{"formula": "tantalum nitride", "sg": "P-6m2, #187", "case": "WC-type structure, in tension along [10-11], other stresses relaxed", "xc": "r²SCAN", "transverse strain (perpendicular to the load and to [-12-10], at 1% tensile strain) [%]": -0.2, "transverse strain (perpendicular to the load and to [-12-10], at 2.5% tensile strain) [%]": -0.5, "transverse strain (perpendicular to the load and to [-12-10], at 5% tensile strain) [%]": -1.0, "transverse strain (perpendicular to the load and to [-12-10], at 7.5% tensile strain) [%]": -1.6, "transverse strain (perpendicular to the load and to [-12-10], at 10% tensile strain) [%]": -2.2, "transverse strain (perpendicular to the load and to [-12-10], at 11.7% tensile strain) [%]": -2.8}
{"formula": "amorphous InGaZnO4 with a low mass density of 5.24 g cm⁻³", "case": "O atom (bonded to 2 In and 1 Ga at 1.84 to 2.11 Å), defect-free, quenched sample 5", "xc": "HSE06 on r2SCAN geometries", "remark": "such values missed their lab check; a learned potential made the glass", "quadrupole coupling C_Q of ¹⁷O [MHz]": 5.09}